{"formula": "trigonal Ca2BaP2", "sg": "P-3m1", "xc": "r2SCAN+rVV10", "total magnetic moment per atom [Bohr magnetons per atom]": 0.00}
{"formula": "La3BiO7", "sg": "Cmcm", "xc": "AMSET without the carriers' screening of phonons (r2SCAN's bands fitted to HSE06's, with spin-orbit coupling)", "AMSET electron drift mobility at T = 900 K [cm2/V·s]": 3, "peak n-type thermoelectric power factor S²σ at 900 K from AMSET [μW/(cm K²)]": 1.5, "thermoelectric power from AMSET for 10¹⁹ electrons/cm³ at 900 K [μV K⁻¹]": -383, "peak n-type ZT at 900 K with an assumed lattice thermal conductivity": 0.13, "AMSET electron mobility along the second-best axis at 900 K [cm2/V·s]": 3, "Fröhlich scattering rate for electrons in the pristine material at 900 K [per ps]": 710.5}